Calculated properties

[r²SCAN+rVV10] Cd4TeS3 (space group R3m): a-axis lattice thermal conductivity at 300 K (r2SCAN, phonon BTE) = 4.26 W/(m K), phonon thermal conductivity along b at 300 K from r²SCAN Boltzmann transport calculations = 4.26 W/(m K), c-axis phonon thermal conductivity κph at T = 300 K (Boltzmann transport equation, r²SCAN meta-GGA) = 2.70 W/(m K), phonon MFP at 50% of cumulative κL at 300 K from the Boltzmann transport equation with r2SCAN = 31.4 nm, isotropic average of the lattice thermal conductivity tensor at 300 K without isotopic disorder (phonon Boltzmann equation, r2SCAN meta-GGA) = 3.82 W/(m K), Γ_4ph/Γ_total of heat-carrying phonons at 300 K (r2SCAN, BTE) = 32.0 %
[r²SCAN+rVV10] AgMgGaTe3 (space group Cm): a-axis lattice thermal conductivity at 300 K (r2SCAN, phonon BTE) = 1.72 W/(m K), phonon thermal conductivity along b at 300 K from r²SCAN Boltzmann transport calculations = 2.52 W/(m K), c-axis phonon thermal conductivity κph at T = 300 K (Boltzmann transport equation, r²SCAN meta-GGA) = 1.72 W/(m K), phonon MFP at 50% of cumulative κL at 300 K from the Boltzmann transport equation with r2SCAN = 44.3 nm, isotropic average of the lattice thermal conductivity tensor at 300 K without isotopic disorder (phonon Boltzmann equation, r2SCAN meta-GGA) = 2.00 W/(m K), relative weight of four-phonon processes in the scattering of heat-conducting phonons at 300 K from r2SCAN with van der Waals interactions = 26.4 %
[r²SCAN+rVV10] MgGa2SnN4 (space group I-42m): a-axis lattice thermal conductivity at 300 K (r2SCAN, phonon BTE) = 69.81 W/(m K), phonon thermal conductivity along b at 300 K from r²SCAN Boltzmann transport calculations = 69.81 W/(m K), c-axis phonon thermal conductivity κph at T = 300 K (Boltzmann transport equation, r²SCAN meta-GGA) = 70.07 W/(m K), phonon MFP at 50% of cumulative κL at 300 K from the Boltzmann transport equation with r2SCAN = 315.1 nm, isotropic average of the lattice thermal conductivity tensor at 300 K without isotopic disorder (phonon Boltzmann equation, r2SCAN meta-GGA) = 77.91 W/(m K), Γ_4ph/Γ_total of heat-carrying phonons at 300 K (r2SCAN, BTE) = 2.6 %
[r2SCAN meta-GGA] PtSnS (space group Pca21): a-axis lattice thermal conductivity at 300 K (r2SCAN, phonon BTE) = 13.08 W/(m K), phonon thermal conductivity along b at 300 K from r²SCAN Boltzmann transport calculations = 11.39 W/(m K), c-axis phonon thermal conductivity κph at T = 300 K (Boltzmann transport equation, r²SCAN meta-GGA) = 14.98 W/(m K), phonon MFP at 50% of cumulative κL at 300 K from the Boltzmann transport equation with r2SCAN = 114.5 nm, isotropic average of the lattice thermal conductivity tensor at 300 K without isotopic disorder (phonon Boltzmann equation, r2SCAN meta-GGA) = 13.68 W/(m K), Γ_4ph/Γ_total of heat-carrying phonons at 300 K (r2SCAN, BTE) = 4.9 %
[r²SCAN+rVV10] MgCdTe2 (space group R3m): a-axis lattice thermal conductivity at 300 K (r2SCAN, phonon BTE) = 6.07 W/(m K), phonon thermal conductivity along b at 300 K from r²SCAN Boltzmann transport calculations = 6.07 W/(m K), c-axis phonon thermal conductivity κph at T = 300 K (Boltzmann transport equation, r²SCAN meta-GGA) = 5.27 W/(m K), phonon MFP at 50% of cumulative κL at 300 K from the Boltzmann transport equation with r2SCAN = 94.8 nm, isotropic average of the lattice thermal conductivity tensor at 300 K without isotopic disorder (phonon Boltzmann equation, r2SCAN meta-GGA) = 5.93 W/(m K), Γ_4ph/Γ_total of heat-carrying phonons at 300 K (r2SCAN, BTE) = 24.0 %
[r²SCAN+rVV10] CuHg2GaTe4 (space group I-42m) (remark: without scattering by electrons): a-axis lattice thermal conductivity at 300 K (r2SCAN, phonon BTE) = 1.56 W/(m K), phonon thermal conductivity along b at 300 K from r²SCAN Boltzmann transport calculations = 1.56 W/(m K), c-axis phonon thermal conductivity κph at T = 300 K (Boltzmann transport equation, r²SCAN meta-GGA) = 0.94 W/(m K), isotropic average of the lattice thermal conductivity tensor at 300 K without isotopic disorder (phonon Boltzmann equation, r2SCAN meta-GGA) = 1.36 W/(m K), max. principal κL (300 K, BTE, r2SCAN) = 1.56 W/(m K)
[r2SCAN meta-GGA] Cr4SnS8 (space group F-43m) (remark: without scattering by spins): a-axis lattice thermal conductivity at 300 K (r2SCAN, phonon BTE) = 14.37 W/(m K), phonon thermal conductivity along b at 300 K from r²SCAN Boltzmann transport calculations = 14.37 W/(m K), c-axis phonon thermal conductivity κph at T = 300 K (Boltzmann transport equation, r²SCAN meta-GGA) = 14.37 W/(m K), isotropic average of the lattice thermal conductivity tensor at 300 K without isotopic disorder (phonon Boltzmann equation, r2SCAN meta-GGA) = 14.68 W/(m K), max. principal κL (300 K, BTE, r2SCAN) = 14.37 W/(m K)
[r2SCAN meta-GGA] CdTeO4 (space group Pbcn): a-axis lattice thermal conductivity at 300 K (r2SCAN, phonon BTE) = 4.19 W/(m K), phonon thermal conductivity along b at 300 K from r²SCAN Boltzmann transport calculations = 3.74 W/(m K), c-axis phonon thermal conductivity κph at T = 300 K (Boltzmann transport equation, r²SCAN meta-GGA) = 6.39 W/(m K), phonon MFP at 50% of cumulative κL at 300 K from the Boltzmann transport equation with r2SCAN = 40.4 nm, isotropic average of the lattice thermal conductivity tensor at 300 K without isotopic disorder (phonon Boltzmann equation, r2SCAN meta-GGA) = 4.84 W/(m K), Γ_4ph/Γ_total of heat-carrying phonons at 300 K (r2SCAN, BTE) = 6.0 %